| Crystal | Space group | System | Method | Seebeck coefficient with 10²¹ electrons per cm³ at 600 K, with scattering in proportion to the density of states [μV/K] | Seebeck coefficient with 10²¹ holes per cm³ at 600 K, with scattering in proportion to the density of states [μV/K] |
|---|---|---|---|---|---|
| NaCuO | Cmme | temperature: 600, bands: hse06, doping: 21 | Boltzmann transport with scattering in proportion to the density of states (r2SCAN's bands fitted to HSE06's, with spin-orbit coupling) | -37 | 53 |
| K$_{3}$SbTe$_{3}$ | P2$_{1}$3, cubic | temperature: 600, bands: hse06, doping: 21 | Boltzmann transport with scattering in proportion to the density of states (r2SCAN's bands fitted to HSE06's, without spin-orbit coupling) | -248 | 182 |
| TiTa2SbTe6 | Fmm2 | temperature: 600, bands: hse06, doping: 21 | Boltzmann transport with scattering in proportion to the density of states (r2SCAN's bands fitted to HSE06's, with spin-orbit coupling) | -33 | 61 |